Computed values

| compound | symmetry | system | method | calculated energy gap [eV] | measured |
|---|---|---|---|---|---|
| YTaO4 | P-4m2 | - | DFT-r2SCAN | 2.83 | YTaO4 (phase not stated): optical gap 5.1 eV (undoped, absorption and luminescence spectra) |
| TaSe₅ | Cmcm, orthorhombic | (100) biaxial strain, ε = -1% | HSEsol | 0.00 | - |
| AlSiO3 | P-31m | - | r²SCAN0 | 7.92 | - |
| Fe6BSi2 | P-62m | +3% biaxial strain in the (0001) plane | DFT-r2SCAN | 0.00 | - |
| Al₃Co₂W₃ | P6̄2m, hexagonal | - | r²SCAN+SOC | 0.00 | - |
| Pd₁₈Ta₂Cd₃Zn | I4mm, tetragonal | - | DFT-PBEsol | 0.00 | - |
| VMgI₄ | C2/m, monoclinic | up-up-down magnetic order | HSE06+D3(BJ) | 3.78 | - |
| Ir₂Mo₅Ni | P4̄m2, tetragonal | in the unit cell of TiMo₅Ir₂ | MS1 | 0.00 | - |
| Y4AsSb2Se | P2/m | - | DFT (LDA) | 0.00 | - |
| Sn₃Co₂Zr₃ | P6̄2m, hexagonal | - | PBEsol+DMFT | 0.00 | - |
| TiLa₃Sb₅ | P6₃/mcm, hexagonal | - | EV93 | 0.00 | - |
| MgCd2Zn2O5 | I-4m2 | +1.6% biaxial strain in the (001) plane | DFT-r2SCAN | 0.87 | - |